Calculated properties

the elementary step CH₃C(CH₂)O* + O* → CH₂C(CH₂)O* + OH* on Ru(10-15) was studied in harmonic transition-state theory on r²SCAN+rVV10//rev-vdW-DF2 (remark: the same calculation in rev-vdW-DF2 missed its lab check on barriers; the barrier may be too low, as DFT didn't follow the whole path), where its base-10 logarithm of the per-site forward rate constant in s⁻¹ at 200 °C and unit coverages equals -1.3, its base-10 logarithm of the per-site forward rate constant in s⁻¹ at 300 °C and unit coverages equals 1.1, its base-10 logarithm of the per-site forward rate constant in s⁻¹ at 400 °C and unit coverages equals 2.7 and its log10 of the reverse rate constant in s⁻¹ at 300 °C, per site at unit coverages equals 1.7. Within r²SCAN-D4//ωB97X-D3(BJ), the gas-phase dissociative ionization e⁻ + V(OiPr) → V⁺ + OiPr + 2 e⁻ (remark: not checked against measurements) is found to have a thermodynamic threshold energy at 0 K of 10.82 eV. the gas-phase reaction Ge(NMe2)4 + NH3 → Ge(NH2)(NMe2)3 + HNMe2 was studied in CCSD(T)//PBE0-D3(BJ) (remark: not checked against measurements; the barrier from the reactants' complex may be much higher), where its one-step enthalpic barrier at 298 K, measured from the isolated reactants equals 128.1 kJ mol⁻¹. the gas-phase reaction CH3CH2SH + Si(OH)(OSiH3)3 → H2O + Si(OSiH3)3(SCH2CH3) (second reactant: a molecular model of a lone silanol; surface modeled: silica) was studied in transition-state theory with Eckart tunneling on PW6B95-D3(BJ)//ωB97X-D3(BJ) (remark: not checked against measurements), where its log10 rate constant (cm3 molecule-1 s-1, 100 °C, high-P limit) equals -36.3, its log10 rate constant (cm3 molecule-1 s-1, 200 °C, high-P limit) equals -32.3, its log10 rate constant (cm3 molecule-1 s-1, 300 °C, high-P limit) equals -29.6 and its log10 rate constant (cm3 molecule-1 s-1, 400 °C, high-P limit) equals -27.6. Within r²SCAN+rVV10, a free-standing (11-20) film of 5 cation layers cut from hexagonal (P-3m1) La2O3 (indexed on a 3.9 × 3.9 × 6.1 Å cell, bare) (remark: not checked against measurements) is found to have a ⟨d_bond⟩ in cation layer 1 from the surface (both faces averaged) of 2.330 Å, a ⟨d_bond⟩ in cation layer 2 from the surface (both faces averaged) of 2.460 Å and a ⟨d_bond⟩ in cation layer 3 from the surface (both faces averaged) of 2.456 Å. Within r2SCAN, a Zn atom (bonded to 5 O; 2.76 Å from the defect) at interstitial H (charge +1; as a hydroxyl; nearest metals Ga at 2.4 Å, In at 2.5 Å, Zn at 2.8 Å, Ga at 2.9 Å and In at 3.4 Å) in In-Ga-Zn oxide (amorphous, 2:2:1 metal atomic ratio) (remark: such values missed their lab check; a learned potential made the glass) is found to have a C_Q(⁶⁷Zn) of -21.3 MHz and an EFG tensor asymmetry of 0.74. Within r2SCAN, the C-O pair (Cᵢ–Oᵢ) in diamond cubic silicon (net spin 1 μB at charge +1 and 0 μB at charge 0) (remark: such values missed their lab check) is found to have a spectral width of the emission at T = 0 K (e⁻ capture, initial q = +1) of 0.13 eV. the reactant complex of the gas-phase abstraction Ru(EtCp)(dmpd) + H → Ru(cyclo[C(CHCH3)CHCHCHCH])(dmpd) + H2 (doublet; dmpd: 2,4-dimethylpentadienyl) was studied in ωB97M-V//ωB97X-D3(BJ) (remark: not checked against measurements), where its H − H(separated reactants) at 298 K equals 0.3 kJ mol⁻¹.